When WReTe₄ (space group P6̄m2, hexagonal) is calculated with PET-OMat-S (machine-learned potential) (remark: doubtful: it includes the strain energy of another functional's geometry), the formation energy from the elements is 0.06 eV per atom.
We ran SevenNet-l3i5 (machine-learned potential) on Zr₆CP₅ (space group C2/m, monoclinic) and found that its formation energy from the elements is -1.29 eV per atom.
When Li₂SbPO₆ (space group R3̄, rhombohedral) is calculated with r²SCAN+rVV10, the formation energy from the elements is -2.02 eV per atom.
When CdCu₃O₄ (space group P3m1, trigonal) is calculated with DFT-PBE, the formation energy from the elements is -0.52 eV per atom.
When Cs2PbCdBr6 (space group P4/mmm) is calculated with DFT-PBEsol, the formation energy from the elements is -1.38 eV per atom.
We ran AM05 on Cs₂PNO₆ (space group Pm, monoclinic) and found that its formation energy from the elements is -1.60 eV per atom.
We ran DFT-PBEsol on a sheet of InGaO2 and found that its formation energy from the elements is -1.25 eV per atom.
We ran LAK on RuIrO₄ (space group Cmmm, orthorhombic) (remark: doubtful: it includes the strain energy of another functional's geometry) and found that its formation energy from the elements is -1.22 eV per atom.
We ran PET-OMAD-S (machine-learned potential) on GeSe2 (space group P63/mmc) (remark: doubtful: it includes the strain energy of another functional's geometry) and found that its formation energy from the elements is 0.03 eV per atom. When GeSe2 (phase not stated) is measured, the formation enthalpy is -93.2 kJ/mol (single crystal, 298.15 K, mean of two discrepant calorimetric methods, uncertainty 12 kJ/mol, fluorine combustion).
We ran DFT-PBEsol on HfNbCN (space group P3m1, trigonal) and found that its formation energy from the elements is -0.85 eV per atom.
We ran PET-OMat-S (machine-learned potential) on Pb2ZnI6 (space group P3m1) (remark: doubtful: it includes the strain energy of another functional's geometry) and found that its formation energy from the elements is -0.69 eV per atom.
We ran PBE+D3 on Cd3HgSe2Te2 (space group Pmm2) and found that its formation energy from the elements is -0.41 eV per atom.
When TaVN₂ (space group Imm2, orthorhombic) is calculated with PET-OMAD-S (machine-learned potential), the formation energy from the elements is -1.36 eV per atom.
When CdInGaSe4 (space group P222) is calculated with MACE-MPA-0 (machine-learned potential), the formation energy from the elements is -0.60 eV per atom.
We ran PET-OMAD-S (machine-learned potential) on TaTi₃Si₂Ge₂ (space group Pmmm, orthorhombic) and found that its formation energy from the elements is -0.48 eV per atom.
We ran PBE+D3(BJ) on ZnCdSn2O6 (space group R3) (remark: doubtful: it includes the strain energy of another functional's geometry) and found that its formation energy from the elements is -1.44 eV per atom.
We ran DFT-PBE on Hf₃Si₃As₈ (space group C2, monoclinic) (remark: doubtful: it includes the strain energy of another functional's geometry) and found that its formation energy from the elements is -0.24 eV per atom.
When AsPSe₃ (space group C2/m, monoclinic) is calculated with PBE+D3(BJ), the formation energy from the elements is -0.06 eV per atom.
We ran PET-OMat-S (machine-learned potential) on ZrNbCSi (space group R3m, rhombohedral) and found that its formation energy from the elements is -0.58 eV per atom.
We ran SCAN on alpha-GeSe (space group Pnma) (remark: doubtful: it includes the strain energy of another functional's geometry) and found that its formation energy from the elements is -0.17 eV per atom. In experiments on it, the formation enthalpy is -50.3 kJ/mol (298.15 K).
When Ge₆SSe₂Te₃ (space group C2/m, monoclinic) is calculated with DFT-PBE, the formation energy from the elements is -0.12 eV per atom.
We ran DFT (LDA) on ZrSnS₄ (space group P3̄m1, trigonal) (remark: doubtful: it includes the strain energy of another functional's geometry) and found that its formation energy from the elements is -1.10 eV per atom.
When zincblende Si₀.₅Ge₀.₅ is calculated with DFT-r2SCAN, the formation energy from the elements is 0.01 eV per atom.
We ran r²SCAN+SOC on NbRe₃S₄Te₄ (space group R3m, rhombohedral) (remark: doubtful: it includes the strain energy of another functional's geometry) and found that its formation energy from the elements is -0.55 eV per atom.